Calculated properties

KPO3NH3 (P21/c), electron carriers / HSE06 + SOC / Seebeck coefficient (1e+18 cm⁻³ doping, 300 K) -418 μV K⁻¹ / Seebeck coefficient (1e+19 cm⁻³ doping, 300 K) -226 μV K⁻¹ / Seebeck coefficient (1e+20 cm⁻³ doping, 300 K) -75 μV K⁻¹
scandium vanadium oxide (ScVO4) (P2/c), electron carriers / HSE06 + SOC / Seebeck coefficient (1e+18 cm⁻³ doping, 600 K) -790 μV K⁻¹ / Seebeck coefficient (1e+19 cm⁻³ doping, 600 K) -592 μV K⁻¹ / Seebeck coefficient (1e+20 cm⁻³ doping, 600 K) -394 μV K⁻¹ / Seebeck coefficient (1e+21 cm⁻³ doping, 600 K) -202 μV K⁻¹
CsHBrCl (Ima2) / r²SCAN+rVV10 / averaged Cs self-IFC 28 N/m / averaged H self-IFC 53 N/m / averaged Br self-IFC 45 N/m / averaged Cl self-IFC 86 N/m
Zn4SeS3 (R3m) / r2SCAN meta-GGA (remark: signs depend on the cell's orientation) / r33 Pockels coefficient -2.25 pm/V / r22 Pockels coefficient -1.59 pm/V / r51 Pockels coefficient 1.09 pm/V / r13 Pockels coefficient 1.09 pm/V
lutetium ruthenium oxide (LuRuO4) (P21/c) / r2SCAN meta-GGA (remark: has imaginary modes) / most negative vibrational frequency of the lattice -10 cm-1 / frequency of the highest phonon mode 772 cm-1 / maximum ωLO(Γ) 772 cm-1
cristobalite-type GeO2 (P41212) / r2SCAN meta-GGA / frequency of the highest polar LO mode 963 cm-1
Ni2Ge3O8 (C2/m), for T = 300 K / r²SCAN+U / 100 × F_cubic/F_harmonic at classical thermal displacements 13 / four-phonon scattering as a percentage of all scattering of heat-carrying phonons 3 / tunnelling contribution as a percentage of thermal conductivity 2
SrIrP (P213), electrons / r²SCAN + SOC (remark: The undoped crystal's own electrons and holes change the coefficient by 10 μV/K or more up to 10²¹ per cm³ at 300 K, up to 10²¹ at 600 K and up to 10²¹ at 900 K, and the second set's often at heavier doping and lower temperature too. Those values, of which some even have their sign reversed, hang on the overlap, and on giving electrons and holes the same relaxation time. r2SCAN can close a real gap. HSE06 gives these bands no gap) / Seebeck coefficient (1e+18 cm⁻³ doping, 600 K) 6 μV K⁻¹ / Seebeck coefficient (1e+19 cm⁻³ doping, 600 K) 6 μV K⁻¹ / Seebeck coefficient (1e+20 cm⁻³ doping, 600 K) 6 μV K⁻¹ / Seebeck coefficient (1e+21 cm⁻³ doping, 600 K) 5 μV K⁻¹
As2TeSe2 (R3m) / r²SCAN and r²SCAN+rVV10 (remark: signs depend on the cell's orientation) / Pockels tensor component r51 (electronic part) -1.25 pm/V / Pockels tensor component r33 (electronic part) -3.52 pm/V / Pockels tensor component r22 (electronic part) -1.08 pm/V / Pockels tensor component r13 (electronic part) -0.59 pm/V
calcium gallium fluoride (CaGaF5) (C2/c) / r2SCAN meta-GGA / energy above the ground-state hull 0.0 meV/atom / atomization energy per atom 4.81 eV atom⁻¹ / ρ 3.48 g/cm^3
Fe(IO3)3 (P63) / r2SCAN meta-GGA / averaged Fe self-IFC 225 N/m / averaged I self-IFC 578 N/m / averaged O self-IFC 216 N/m
strontium gadolinium rhodium oxide (Sr3GdRhO6) (R-3c) / r2SCAN meta-GGA / one-dimensional rms displacement of Sr atoms at 0 K 0.038 Å / one-dimensional rms displacement of Gd atoms at 0 K 0.030 Å / one-dimensional rms displacement of Rh atoms at 0 K 0.030 Å / one-dimensional rms displacement of O atoms at 0 K 0.057 Å
Ir-In compound IrIn3 (Pnma) / r2SCAN meta-GGA / rms vibrational amplitude of Ir in the a direction at 298 K 0.075 Å / root-mean-square displacement of iridium atoms along b at 298 K 0.068 Å / rms displacement of Ir along c at 298 K 0.082 Å / rms vibrational amplitude of In in the a direction at 298 K 0.094 Å / root-mean-square displacement of indium atoms along b at 298 K 0.093 Å / rms displacement of In along c at 298 K 0.097 Å
K2Fe(SO4)F3 (Pbcn) / r²SCAN+U / rms vibrational amplitude of K in the a direction at 298 K 0.139 Å / root-mean-square displacement of potassium atoms along b at 298 K 0.155 Å / rms displacement of K along c at 298 K 0.165 Å / rms vibrational amplitude of Fe in the a direction at 298 K 0.104 Å / root-mean-square displacement of iron atoms along b at 298 K 0.108 Å / rms displacement of Fe along c at 298 K 0.089 Å
ZnB2S4O16 (P21/c) / r2SCAN meta-GGA (remark: without LO-TO splitting) / maximum zone-center phonon frequency (no LO-TO splitting) 1401 cm-1
BaCr(PO4)2 (P-3) / r²SCAN+U and HSE06 / centre of the most intense infrared absorption band 945 cm-1 / intensity of the strongest IR band 7490 km/mol / ΣI_IR 14526 km/mol / frequency of the highest polar LO mode 1152 cm-1
potassium copper vanadium sulfide (K2CuVS4) (Fddd) / r²SCAN+rVV10 / V–S nearest-neighbor distance 2.16 Å / Cu–S nearest-neighbor distance 2.28 Å / K–S nearest-neighbor distance 3.25 Å
Sr2MgGe2O7 (P-421m) / r2SCAN meta-GGA (remark: signs depend on the cell's orientation) / r41 Pockels coefficient 0.34 pm/V / r63 Pockels coefficient -0.15 pm/V
bismuth manganese indium oxide (BiMnInO6) (P-31c) / r²SCAN+U / one-dimensional rms displacement of Bi atoms at 298 K 0.062 Å / one-dimensional rms displacement of Mn atoms at 298 K 0.058 Å / one-dimensional rms displacement of In atoms at 298 K 0.065 Å / one-dimensional rms displacement of O atoms at 298 K 0.077 Å
barium scandium sulfide (BaSc2S4) (Pnma) / r2SCAN meta-GGA / electron Fröhlich coupling constant 1.40 / Eb (electron polaron) 60 meV / electron polaron effective mass 0.80 m_0 / hole Fröhlich parameter αh 1.70 / hole polaron binding energy 74 meV / polaronic hole mass 1.2 m_0
BaCu2GeS4 (P3121) / r2SCAN meta-GGA (remark: signs depend on the cell's orientation) / Pockels tensor component r11 (electronic part) 0.17 pm/V / Pockels tensor component r41 (electronic part) 0.00 pm/V
MgZnSeS (P3m1), valence-band holes / HSE06 + SOC / Seebeck coefficient (1e+18 cm⁻³ doping, 900 K) 654 μV K⁻¹ / Seebeck coefficient (1e+19 cm⁻³ doping, 900 K) 456 μV K⁻¹ / Seebeck coefficient (1e+20 cm⁻³ doping, 900 K) 267 μV K⁻¹ / Seebeck coefficient (1e+21 cm⁻³ doping, 900 K) 120 μV K⁻¹
bismuthinite (Bi2S3) (Pnma) / r²SCAN + SOC (remark: The undoped crystal's own electrons and holes change the coefficient by 10 μV/K or more up to 10¹⁸ per cm³ at 900 K, and the second set's often at heavier doping and lower temperature too. Those values hang on the gap, and on giving electrons and holes the same relaxation time. r2SCAN usually makes a gap too narrow. HSE06 gives these bands a gap of 1.46 eV) / relaxation-time-normalized electrical conductivity of the undoped crystal parallel to the a axis at 600 K 0.00012 ×10¹⁸ per Ω m s / relaxation-time-normalized electrical conductivity of the undoped crystal parallel to the a axis at 900 K 0.0072 ×10¹⁸ per Ω m s / undoped conductivity σ along lattice vector b divided by scattering time τ at 600 K 0.00015 ×10¹⁸ per Ω m s / undoped conductivity σ along lattice vector b divided by scattering time τ at 900 K 0.011 ×10¹⁸ per Ω m s / intrinsic σ/τ along c at 600 K 9.7e-05 ×10¹⁸ per Ω m s / intrinsic σ/τ along c at 900 K 0.0067 ×10¹⁸ per Ω m s
Y-Mg-Ru compound Y3Mg7Ru (P63/mmc) / r2SCAN meta-GGA / average Y vibrational frequency ωav 121 cm-1 / average Mg vibrational frequency ωav 179 cm-1 / average Ru vibrational frequency ωav 139 cm-1